Crystal	System	Theory	Height of the In atom above its initial position at 88.96 fs [Å]	Height of the In atom above its initial position at 108.15 fs [Å]	Height of the In atom above its initial position at 125.82 fs [Å]	Height of the In atom above its initial position at 146.82 fs [Å]	Height of the In atom above its initial position at 170.82 fs [Å]
bare bixbyite In2O3(111)	recoil ejection of In from the surface, kick 25° from the outward normal at a random open azimuth to the In atom, which has 5 In-O bonds to the surface and lies 0.87 Å below the highest atom, 1.78 nm² cell at 0 K, one trajectory after a recoil of 17.47 eV	r²SCAN molecular dynamics	3.51	4.06	4.51	5.01	5.53